First-principles data

r²SCAN gives the (100) surface of Ti8ON3 in Cmmm a work function of 3.56 eV.
r2SCAN+U predicts that monoclinic LaCrO4Cl in P21/c, No. 14 has a computed Kane energy of the transition across the least direct gap of 0.03 eV, a computed height of the onset of absorption above the band gap of 0.13 eV, a birefringence at 589 nm of 0.127 and a refractive index at 589 nm of 2.38.